GePb2Si9 (P3m1, trigonal) by OFR2 => density of states within about 0.4 eV of the Fermi level 0.186 states/eV per atom
CaIr4Y (F-43m, cubic) by HSE06 => density of states within about 0.4 eV of the Fermi level 0.599 states/eV per atom